tetragonal TaSi5Ge6 in P-4m2, tetragonal, at 2 GPa; GGA-PBE; DOS near EF (about ±0.4 eV): 0.317 states/eV per atom
FeNi in P4/mmm, on the lattice of FePd; GGA-PBEsol; wavenumber of the lowest-lying optical phonon at the Brillouin zone centre (negative if imaginary): 144.2 cm-1
orthorhombic HfZrPb2O6 in Amm2, orthorhombic; r²SCAN; electron effective mass: 0.33 m_e
orthorhombic NbTa2Ge6 in C222, orthorhombic; DFT-LDA; heat of formation: -0.33 eV atom⁻¹